Computed values

Formula; Symmetry; Functional; Result
RaSr3Pb2; Pmc21; r²SCAN; V/N 42 Å3/atom
hexagonal Hf3Ti2Sb3; P6_3/mcm; r²SCAN; "intensity reflection coefficient at 450 nm 46 %; intensity reflection coefficient at 550 nm 50 %; intensity reflection coefficient at 633 nm 49 %; intensity reflection coefficient at 650 nm 49 %"
monoclinic Li3Mg2IrO6; C2/m; r²SCAN; total magnetic moment per atom 0.0 μB/atom
hexagonal Ti2Mn3Ga; P6_3/mmc; r²SCAN; "mean Bader basin volume V_Bader of Ti 12.0 Å^3; mean Bader basin volume V_Bader of Mn 15.4 Å^3; mean Bader basin volume V_Bader of Ga 17.2 Å^3"
Zr3GeO; Cmcm; r²SCAN; "imaginary part of the dielectric constant due to interband transitions at 3 eV 12; imaginary part of the dielectric constant due to interband transitions at 5 eV 8.3"
Au7Zn2Al2; Imm2; r²SCAN; "unscreened plasma frequency 6.67 eV; Fermi-surface rms average of vF 10.9 ×10⁵ m/s; ρλ 12.6 ×10⁻¹⁶ Ω m²; smallest principal plasma frequency 5.72 eV; highest plasma frequency ωp in any direction 7.51 eV; best-axis ρλ 10.6 ×10⁻¹⁶ Ω m²"
TlAgMgCl4; P21/m; r2SCAN+rVV10; "energy above the ground-state hull 88 meV/atom; E_coh 3.22 eV per atom; D_calc 4.40 g/cm^3; spin-orbit-corrected formation energy per atom -1.398 eV per atom"
tetragonal Sc4Co; I4/m; r²SCAN; "C11 94.4 GPa; C12 47.1 GPa; C13 38.0 GPa; C33 138 GPa; C44 42.2 GPa; C66 37.0 GPa"
tetragonal ZrNi5Al4; P4/mmm; r²SCAN; "absorption cross section per unit volume of a small sphere in water from 400 to 700 nm 20 μm²/μm³; absorption cross section per unit volume of a small sphere in water from 700 to 1350 nm 7.7 μm²/μm³"
triclinic C18H21O6P; P1; r2SCAN+rVV10; "me* (DOS) 11 m_0; effective density of states in the conduction band at 300 K 9.5e+20 cm⁻³; energy offset of the second conduction band from the first 0.07 eV; effective hole mass 41 m_0; hole density-of-states effective mass 20 m_0; NV (300 K) 2.2e+21 cm⁻³"
orthorhombic Ba2MnAs2; Ibam; HSE06; calculated band gap Eg 1.2 eV
tetragonal Sr2AgAu3Bi4; P-4m2; r2SCAN+rVV10; "partial DOS of Sr 4d states at EF per eV and Sr atom 0.19; partial DOS of Ag 4d states at EF per eV and Ag atom 0.061; partial DOS of Au 5d states at EF per eV and Au atom 0.093; partial DOS of Bi 6s states at EF per eV and Bi atom 0.026; partial DOS of Bi 6p states at EF per eV and Bi atom 0.42"
tetragonal CaLaRh2N2; P-4m2; r²SCAN; E_form -0.9 eV per atom
tetragonal Rh2ZnGa; P4/mmm; r²SCAN; "absorption cross section per unit volume of a small sphere in water from 400 to 700 nm 17 μm²/μm³; absorption cross section per unit volume of a small sphere in water from 700 to 1350 nm 7.7 μm²/μm³"
orthorhombic Ni2Ir; Immm; r²SCAN; "partial DOS of Ni 3d states at EF per eV and Ni atom 0.75; partial DOS of Ir 5d states at EF per eV and Ir atom 0.84"
monoclinic Ag2PbMnF8; P2/m; r2SCAN+U; average electron effective mass 10.00 m_0
cubic Mn7O12; Im-3; r2SCAN+U; "volume dependence of the magnetic moment, ∂ln m/∂ln V 0.46; K 206 GPa"
orthorhombic NaMnRhSe3; Cmcm; r²SCAN; total magnetic moment per atom 0.0 μB/atom
monoclinic Li3CrNp2Se6; C2/m; r2SCAN shifted to the HSE06 gap; "long-wavelength limit of the optical refractive index n∞ 2.91; ε∞ 8.47; real refractive index (589 nm) 2.29; static electronic birefringence 0.636; double refraction for 589 nm light 0.705; direct-transition absorption onset at α = 1 × 10⁴ cm⁻¹ 1.20 eV"
hexagonal LiMgTl; P6_3/mmc; r²SCAN; "absorption cross section per unit volume of a small sphere in water from 400 to 700 nm 16 μm²/μm³; absorption cross section per unit volume of a small sphere in water from 700 to 1350 nm 2.5 μm²/μm³"
monoclinic K3NaTl2Br6; C2/m; r2SCAN+rVV10; energy separation between the two highest valence bands 0.00 eV
rhombohedral Ca3TiNb3N8; R-3m; r²SCAN; "unscreened plasma energy of the conduction electrons 2.99 eV; minimum Drude plasma frequency over polarization directions 2.72 eV; ħω of the lowest plasmon 13.46 eV; percentage of solar radiation absorbed by an opaque slab 68 %; fraction of daylight transmitted by a 10-nm-thick film 47 %; width of the photon-energy range with hyperbolic dispersion 0.00 eV"
ZnGa3; P4/mmm; r²SCAN; "EFG tensor eigenvalue Vzz for Zn -3.76 ×10²¹ V/m²; Zn quadrupolar asymmetry parameter ηQ 0.00; unsigned quadrupole coupling constant (QCC) of Zn 11.1 MHz; position of the highest-frequency peak in the zinc NQR spectrum 3.33 MHz"
monoclinic SrPbCdO2Br2; Cm; r²SCAN; "calculated smallest direct band-gap energy Eg,dir 3.27 eV; calculated band gap in the presence of spin-orbit coupling 3.00 eV"